Formula & Case & Method & Remark & Only stable charge state within the gap of amorphous InGaZnO4 [e] \\
\hline
hydrogen interstitial near the heterointerface of an amorphous HfO2 film on amorphous InGaZnO4 & 5.8 Å into the amorphous InGaZnO4 from interface 1, bonded to 1 O at charge +1, bonded to 1 Ga + 1 In + 1 Zn at charge -1 & DFT-HSE06 & one site in one model; shallow levels aren't counted & 1 \\
missing O atom near the interface of amorphous Al2O3 with amorphous InGaZnO4 & 2.0 Å from interface 1 on the amorphous Al2O3 side & HISS & one site in one model; shallow levels aren't counted; a lower structure may be missing & 2 \\
Ge on Ga's site with added H near the interface of amorphous SiO2 on amorphous InGaZnO4 & 2.5 Å into the amorphous InGaZnO4 from interface 1 & DFT-HSE06 & one site in one model; shallow levels aren't counted & 2 \\